First-principles data

Compound & Method & VBO (Cu2O − SnF4) [eV] & CBO (Cu2O − SnF4) [eV] \\
\hline
Cu2O (110)/SnF4 (001) heterostructure & r2SCAN+rVV10 with HSE06 band edges & 4.78 & 1.19 \\